- β-silicon nitride, carbon substitutional on nitrogen (C$_{\mathrm{N}}$), charge 0, C3h symmetry, atom: the defect's C, with 3 Si as neighbours: HSE06 at r²SCAN's lattice Einstein frequency along the stiffest axis (all other atoms fixed) 908 cm-1